crystal; symmetry; system; theory; remark; ⁹¹Zr Fermi contact term A_iso [MHz]
monoclinic zirconium oxide; -; (Hᵢ + Hᵢ) complex, charge -1, spin 1/2, about C1 symmetry, nucleus: Zr with 7 O at 2.04 to 2.31 Å, 4.01 Å from the atom with the most spin; r2SCAN on HSE06 geometries; "hardly checked against measurements for such a metal; this charge is never the stable one; much of the isotropic part may be the PAW potential's error; the isotropic part is numerically unsure by about 3 MHz; the orbital term is left out, and may be large; the isotropic part lacks core polarization; in a test radical the isotropic part was over 25% off the all-electron value"; 5.29
hafnium zirconate; Pc, #7; point defect V_Hf, polar orthorhombic phase, Hf and Zr in alternate (001) planes, charge -1, spin 1/2, about C1 symmetry, nucleus: Zr with 7 O at 1.98 to 2.29 Å, 4.63 Å from the atom with the most spin; DD-PBE0 on HSE06 geometries; "the state is in doubt; the isotropic part is numerically unsure by about 3 MHz; the isotropic part lacks core polarization"; 0.04